Computed values

Compound, System, Theory, Remark, Core-level O 1s binding-energy shift (relative to its element's mean in the defect-free film) [eV]
underdense amorphous InGaZnO4 of density 4.75 g/cm³, "O atom (neighbours Ga at 1.88 Å (which has 4 O), In at 2.03 Å (5 O), In at 2.11 Å (3 O); 3.15 Å from the defect) at an O vacancy (charge 0; the missing O was bonded to 1 In and 2 Ga; nearest metals In at 1.6 Å, Ga at 1.6 Å, Ga at 2.5 Å, Ga at 3.3 Å and Ga at 3.6 Å)", r²SCAN ΔSCF, not checked against measurements; a learned potential made the glass; includes a lasting rearrangement of the glass, -0.36